{"formula": "titanium oxide (Ti3O)", "sg": "P-31c, trigonal", "case": "neutral oxygen-site vacancy (VO) (site 2 of 2), 48-atom cell, Ti-rich", "xc": "r2SCAN", "formation energy [eV]": -0.11}
{"formula": "TiRuIrAl intermetallic", "sg": "P4mm, tetragonal", "case": "neutral antisite titanium on the aluminum sublattice (TiAl), 32-atom cell, from the pure elements", "xc": "PW91", "remark": "doubtful: it includes the strain energy of another functional's geometry", "formation energy [eV]": 0.65}